First-principles data

- tetragonal AlMgGe [P4/nmm, no. 129]: r²SCAN mass per unit volume 3.66 g/cm3, crystal binding energy relative to isolated atoms 3.06 eV per atom, DOS at the Fermi level 0.205 per eV per atom
- Ca2Ag2SbAs [P3m1]: r²SCAN mass per unit volume 5.80 g/cm3, energy relative to competing phases 45 meV atom⁻¹, crystal binding energy relative to isolated atoms 3.37 eV per atom